formula & system & theory & remark & result \\
\hline
Si(100)-(2×1), with one Cl on each dimer atom & one impact of a neutral 50 eV Ar atom, incident at 55° from the normal, on a line that passes 1.76 Å from Cl 1.9 Å above the top and 0.50 Å from Cl 1.9 Å above the top, slab at 0 K & r2SCAN meta-GGA & not checked against measurements; one trajectory, not a mean & lasting energy change (of the relaxed slab and whatever left it, at rest, over the untouched slab and the free projectile) 4.97 eV \\
monoclinic HfO2(-111) after fluorination to a coverage of 18.3 F/nm² & one impact of a neutral 5 eV F atom, incident along the normal, on a line that passes 1.14 Å from F 1.0 Å above the top and 1.30 Å from Hf 0.5 Å below the top, slab at 0 K & r2SCAN meta-GGA & not checked against measurements; one trajectory, not a mean & lasting energy change (of the relaxed slab holding the F and whatever left it, at rest, over the untouched slab and the free projectile) -1.00 eV \\